Calculated properties

Crystal; Case; Theory; Remark; TS3 Gibbs energy relative to the reactant asymptote, Si-Si bond rupture, 25 °C [kJ/mol]
Si–Si bond rupture in aqueous medium with HF2⁻ as the etching species (silicon represented by the cluster Si(SiH3)F2–SiH3); explicit solvation by 6 further H2O, 1 mol dm⁻³ etchant, by an associative mechanism; LC-ωPBE-D3(BJ)/SMD//B3LYP-D4; "this method missed its lab check; no saddle was found, so a constrained structure stands in for it"; 65.9